First-principles data

The H interstitial adjacent to a Fe substitutional on Ga in GaN (charge 0, spin 2, about Cs symmetry, nucleus: Ga with 4 N at 1.93 to 1.95 Å, 3.24 Å from the atom with the most spin, mean of 2 alike) was studied in r²SCAN on HSE06 geometries (remark: the isotropic part lacks core polarization; in a test radical the isotropic part was over 25% off the all-electron value), where its isotropic hyperfine parameter a(⁶⁹Ga) equals 15.5 MHz and its Ga-69 dipolar hyperfine constant A_dip (A∥ = A_iso + 2A_dip) equals 1.32 MHz.